Calculated properties

[DFT-r2SCAN] Nb2LiNaO4 (space group P-3m1): net magnetization = 0.00 μB/atom
[DFT-r2SCAN] Fe5Ga2Si (space group I4/mmm): largest site-resolved magnetic moment = 2.62 μ_B, magnetic polarization J = 0.00 T, magnitude of the spin polarization at the Fermi level = 0.00 %, energetic preference for ferromagnetism over the lowest-lying alternative ordering = -37 meV per magnetic atom
[r2SCAN+rVV10] Sb2SiSe5 (space group P-1): density = 4.98 g/cm3, E_compound − E_competing phases = 5 meV/atom, atomisation energy per atom = 3.35 eV/atom
[DFT-HSE06] W4HfO12 (space group P-1): theoretical band gap Eg = 0.45 eV
[r2SCAN+U] MnZn4O5 (space group R3m): density = 5.45 g/cm3
[r2SCAN+rVV10] CsEuMgF6 (space group Imma), (110) surface (remark: perhaps lowered by a distortion): surface formation energy = 0.58 J m-2
[r2SCAN+rVV10] Mn2GeTe4 (space group P-4m2): enthalpy of formation = -0.29 eV/atom
[DFT-r2SCAN] Nb3ZrLaCa3O12 (space group Pc): net magnetization = 0.00 μB/atom